DFT results

Mn<sub>2</sub>Ni<sub>2</sub>PdCu (space group #139), I4/mmm order with 67% unlike pairs by v2-sregTM -> density of states within about 0.4 eV of the Fermi level 0.488 states/eV per atom, spin polarisation near the Fermi level -22.17 %, largest spin moment on one atom 3.670 μB
IrPtCuAl<sub>3</sub> (space group #65) by GGA-PBEsol -> density of states within about 0.4 eV of the Fermi level 0.304 states/eV per atom
Sr<sub>2</sub>AgHgBi<sub>2</sub> (space group #156), -0.75% biaxial strain in the (0001) plane by r2SCAN+rVV10+SOC -> density of states within about 0.4 eV of the Fermi level 0.228 states/eV per atom
WHf3S4Se4 (space group R3m) by EV93 -> density of states within about 0.4 eV of the Fermi level 0.381 states/eV per atom
CaMnO<sub>2</sub> (space group #123), spins parallel by WC -> density of states within about 0.4 eV of the Fermi level 0.246 states/eV per atom, spin polarisation near the Fermi level -42.88 %, largest spin moment on one atom 2.720 μB
HfSn<sub>7</sub>B<sub>4</sub>N<sub>4</sub> (space group #8) by GGA-PBEsol -> density of states within about 0.4 eV of the Fermi level 0.269 states/eV per atom
Mo<sub>5</sub>Ge<sub>3</sub> (space group #140), +1.5% uniaxial strain along [001] by HISS -> density of states within about 0.4 eV of the Fermi level 0.486 states/eV per atom
HfNb6C2N5 (space group Imm2) by HSE -> density of states within about 0.4 eV of the Fermi level 0.339 states/eV per atom